scalar-relativistic MP2 predicts that a single gas-phase pair of neutral Sc and Ag atoms (lowest electronic state found, relative to the separate atoms) (remark: not checked against measurements) has a pair interaction energy at an interatomic distance of 0.3 Å of 6735.1 eV, a pair interaction energy at an interatomic distance of 0.35 Å of 4523.1 eV, a pair interaction energy at an interatomic distance of 0.4 Å of 3166.7 eV, a pair interaction energy at an interatomic distance of 0.45 Å of 2288.4 eV, a pair interaction energy at an interatomic distance of 0.5 Å of 1696.9 eV and a pair interaction energy at an interatomic distance of 0.6 Å of 979.0 eV.
r2SCAN+rVV10 gives a Si atom (in F3Si; bonded to 3 F, and to Si of the surface) of reacted SiF4 (split into F3Si (on Si) and F (on Si)) on clean NiSi(010) slab (Miller indices referred to the Pnma cell with b shortest) (coverage 0.89 per nm²) (remark: the thin slab distorts; the surface is metastable, as it has a lower form; other products may be lower) a shortest Si–F bond length of 1.58 Å, a maximum bond distance r_max(Si–F) of 1.59 Å, a bond distance r(Si–Si) to the surface of 2.33 Å and a height above the topmost non-hydrogen atom of the adsorbate-free surface of 2.2 Å.
r2SCAN ΔSCF on r2SCAN+rVV10 geometries predicts that a C atom (in C5H9N2, which has no bond to the surface; bonded to H and 2 N) of reacted 1,3-dimethylimidazol-2-ylidene (turned into C5H9N2 (with H from the slab, with no bond to the surface)) on SiO₂ (amorphous, 4.1 surface OH per nm²) (coverage 0.69 per nm²) (remark: not checked against measurements; one small patch, and a learned potential made the glass; the surface is metastable, as it has a lower form; other products may be lower) has a core-level C 1s binding-energy shift (relative to C bonded to 2 N in gaseous IMe) of 2.99 eV, an initial-state part of the C 1s shift (relative to C bonded to 2 N in gaseous IMe) of 3.57 eV and a final-state (screening) part of the C 1s shift (relative to C bonded to 2 N in gaseous IMe) of -0.58 eV.
harmonic transition-state theory on RPBE//rev-vdW-DF2 predicts that the Langmuir–Hinshelwood step Al(CH₃)₃Cl* + MoCl₄* → Al(CH₃)₂Cl* + Mo(CH₃)Cl₄* on Mo(110) (remark: a pose with a barely broken bond is lower; only an estimate, as no saddle converged; a reactant or product has no intact minimum) has a log10(k_f/s⁻¹) at 200 °C, per site at unit coverages of 13.0, a log10(k_f/s⁻¹) at 300 °C, per site at unit coverages of 12.8 and a log10(k_f/s⁻¹) at 400 °C, per site at unit coverages of 12.7.
r2SCAN-D4//ωB97X-D3(BJ) gives gaseous RuF2Cl (name: chlorodifluororuthenium) (remark: not checked against measurements; a ground state's spin is unsure) an adiabatic IP of 9.88 eV.
DD-r2SCAN predicts that interstitial Ru in monoclinic HfO2 [P21/c] (in its lowest form at each charge) (remark: the spin is unsure; the supercell may bias an open shell's anisotropy; not checked against measurements) has a biaxial strain coefficient of the formation energy ((001) plane, tensile strain positive) in charge state +2, Fermi energy at the valence-band maximum of -170 meV/% and a strain coefficient of the formation energy for uniaxial stress along [100], tension positive, charge state q = +2, E_F = VBM of -32 meV/%.
rev-vdW-DF2 gives subsurface Cl_i in Ru(0001) (1.7 Cl atoms/nm², most stable site 2.15 to 4.3 Å deep) (remark: metastable, as a structure with a displaced host atom lies over 1 eV lower) a perpendicular height of chlorine measured from the outermost atoms of the clean surface of -3.24 Å, a Cl–Ru NN distance of 2.07 Å and a Bader charge on Cl of -0.44 e.
r2SCAN+rVV10 predicts that β-Si₃N₄(0001) with 6.0 OH and 6.0 NH per nm², after replacing 4.0 OH per nm² by F (1.50 nm² cell) (remark: from a provisional projection; the starting surface has a lower form) has an initial-state average ICOHP of the back bonds to N left unbroken, for surface Si that gains 1 added F neighbours of -8.18 eV and a mean ICOHP per intact Si–N back bond in the modified surface, surface Si carrying 1 added F of -8.37 eV.
HSE06 (partly with r2SCAN force constants) + T-matrix and Boltzmann transport gives interstitial Li in zinc-blende InAs [F-43m] (charge +1, no free-carrier scattering, 1e20 defects/cm³) (remark: the same calculation in r2SCAN missed its lab check on dopants that give free carriers; the defect's scattering is probably a little low) a phonon thermal conductivity at room temperature including only the defect's force-constant perturbation and not its mass of 22.7 W/mK.
ωB97M-V//ωB97X-D3(BJ) gives the capture of a free electron by vapor-phase Ni(CO)₃(PF₃) with dissociation to Ni(CO)₃⁻ + PF₃ (remark: not checked against measurements) a reaction threshold energy from thermochemistry at 0 K of 0.18 eV.
TASK on r2SCAN+rVV10 geometries predicts that an orthorhombic (Pca2_1) Hf₀.₅Zr₀.₅O₂(001) ferroelectric capacitor with Mo(110) electrodes at zero bias (8 cation planes thick, ordered alloy, bcc Mo strained to fit the film, abrupt single-domain model, polarization counted from cubic fluorite, with 1/2 H added for each outermost cation at its top interface) (remark: not checked against measurements; such voltages were far off in lab checks, mostly with the wrong sign) has a built-in potential at zero displacement field (top minus bottom electron barrier) of 0.14 V.
DFT-r2SCAN gives an In atom (bonded to 5 O; 3.59 Å from the defect) at an O vacancy (charge +2; the missing O was bonded to 2 In, 1 Ga and 1 Zn; nearest metals In at 2.3 Å, In at 2.3 Å, Zn at 2.5 Å, Ga at 2.9 Å and Ga at 3.2 Å) in amorphous InGaZnO₄ (remark: not checked against measurements; a learned potential made the glass; without the cell's charged background, about 0.2 eV higher per unit of positive charge; with the core hole its sign may differ) an In 1s binding energy shift without final-state effects, relative to the In average in the defect-free film of 0.17 eV and a ΔE_B(In 1s, initial state) with respect to the same site in the defect-free cell of 0.07 eV.